At the r²SCAN level, the (10-10) surface of Ta2Fe3Ga (P63/mmc) (4.2 Å film) shows a surface energy of 2.96 J/m2.

According to r²SCAN, vanadium-site palladium in L12 Co<sub>3</sub>V (1 in 8) has a density of states within about 0.4 eV of the Fermi level of 1.058 states/eV per atom.

According to HSE, Ni<sub>2</sub>La<sub>2</sub>O<sub>5</sub> (C2/c) has a calculated widest gap near the Fermi level of 2.818 eV, a calculated gap between filled and empty levels of 2.818 eV and a largest spin moment on one atom of 1.706 μB.

At the HSE level, a neutral vacant tellurium site in Pb<sub>5</sub>S<sub>2</sub>SeTe<sub>2</sub> (C2/m) (30-atom cell, from the pure elements) (remark: doubtful) shows a formation energy of 1.87 eV.